First-principles data

B₆P₅N in Cm, monoclinic, +3% shear strain between [100] and [010] by DFT-PBEsol => hole mass (harmonic mean over directions) 0.313 m_e, energy relative to the unstrained cell 5.426 meV/atom, shear stress 5.521 GPa
PbSrTi₂O₆ in P4mm, tetragonal by DFT-r2SCAN (remark: doubtful) => hole mass (harmonic mean over directions) 1.552 m_e
SbI₃Cl₈ in P1̄, triclinic, -0.5% uniaxial strain along [100] by optB88-vdW (remark: doubtful) => hole mass (harmonic mean over directions) 2.956 m_e
WMoSe4, sheet by GLLB-SC => hole mass (harmonic mean over directions) 0.501 m_e
YSc₂GaN₄ in Cm, monoclinic by GLLB-SC => hole mass (harmonic mean over directions) 0.625 m_e
BaPbZrHfO₆ in I4̄, tetragonal by DFT-PBEsol => hole mass (harmonic mean over directions) 1.144 m_e
ScIn4Al3N8 in Pm, on the lattice of ScGa4Al3N8 by DFT-r2SCAN => hole mass (harmonic mean over directions) 0.791 m_e
24R-zinc monosulfide by DFT-PBEsol => hole mass (harmonic mean over directions) 0.388 m_e [lab value: ZnS (phase not stated): hole mass 0.58 m_e]
Li₂SrSnS₄ in I4̄2m, tetragonal, at 1 GPa by optB88-vdW => hole mass (harmonic mean over directions) 0.825 m_e
TeMoO₆ in P4/mbm, tetragonal by DFT-r2SCAN (remark: doubtful) => hole mass (harmonic mean over directions) 1.647 m_e
LaTaO4 in Cmc21, -1.2% biaxial strain in the (001) plane by DFT-PBE (remark: doubtful) => hole mass (harmonic mean over directions) 2.485 m_e
Hf₂SnS₃Se₃, nanosheet, -3% biaxial strain in its plane by DFT-PBE => hole mass (harmonic mean over directions) 0.214 m_e, energy relative to the unstrained cell 20.04 meV/atom, mean in-plane stress, positive in tension -2.797 N/m
ScYAl₂O₆ in Fm3̄m, cubic by DFT-PBEsol => hole mass (harmonic mean over directions) 0.658 m_e
Al₂TaNbO₈ in Cm, monoclinic by DFT-PBEsol => hole mass (harmonic mean over directions) 2.704 m_e
InGaN2 in R-3m by DFT-PBE (remark: doubtful) => hole mass (harmonic mean over directions) 0.620 m_e
Mg₃CdS₄ in P4̄3m, cubic, -1.5% biaxial strain in the (111) plane by DFT-PBEsol => hole mass (harmonic mean over directions) 0.589 m_e, energy relative to the unstrained cell 3.486 meV/atom, mean in-plane stress, positive in tension -1.552 GPa